Computed values

crystal & space group & method & cell length a [Å] & c lattice constant [Å] & density [g/cm3] & mean nearest-neighbor separation [Å] & shortest bond length from Zn to its first coordination sphere [Å] & largest Zn–ligand distance in the first coordination shell [Å] \\
\hline
Zn$_{3}$Mn$_{2}$Zr & No. 123 & r2SCAN & 3.119 & 9.640 & 7.035 & 2.691 & 2.648 & 3.119 \\